DFT (LDA) predicts that Ta2NbC3 (P-3m1) has a density of states within about 0.4 eV of the Fermi energy of 0.327 states/eV per atom.

DFT (PBE) gives the (010) surface of Si2N2O (Cmc21) (5.5 Å film) a surface energy of 1.97 J/m^2.

optB88-vdW gives neutral Siᵢ in CGe₂Si (P3m1, trigonal) (periodic cell with 36 atoms) a density of states within about 0.4 eV of the Fermi energy of 0.199 states/eV per atom.

PBE+D3(BJ) predicts that a sheet of NbSeTe (P-3m1) (2 layers) has a nearest-neighbor distance averaged over all atoms of 2.655 Å, a geometric thickness (center to center of the outermost atoms) of 9.875 Å and an average interlayer spacing of 6.254 Å.

PBE+D3(BJ) gives a sheet of NbSSe (R3m) (3 layers) (remark: doubtful) a workfunction of 5.87 eV.

revPBE gives the ordered Cs₀.₅Rb₀.₅I(11-20) surface (R-3m, rhombohedral) (5.4 Å thin film) an ionization potential (IP) of 4.99 eV.

PET-MAD-S 1.6 (machine-learned potential) predicts that the AuLa(110) surface (Pm-3m, cubic) (5.3 Å thin film) has a surface energy of 0.78 J/m^2.

DFT (r2SCAN) gives B_{C} (site 2 of 3) in C₃N₅Zr₈ (Cm, monoclinic) (1 of 9 replaced) a substitution energy E_sub of 1.00 eV.

DFT (PBEsol) predicts that the ordered In₀.₄Al₀.₆P₀.₈As₀.₂(100) surface (Imm2, orthorhombic) (6.0 Å thin film) has a surface energy of 0.87 J/m^2.

DFT (PBE) gives the (11-20) surface of Si2CGe (R3m) (6.6 Å film) a density of states within about 0.2 eV of the Fermi energy of 0.319 states/eV per atom.

DFT (r2SCAN) gives Br₂H₈N₄Zn (C2/m, monoclinic) a lattice parameter a of 9.309 Å, a cell parameter along the b axis of 8.257 Å and a length of lattice vector c of 4.179 Å.

DFT (r2SCAN) predicts that the FeZr₂(101) surface (I4/mcm, tetragonal) (8.3 Å thin film) has a surface energy of 1.93 J/m^2.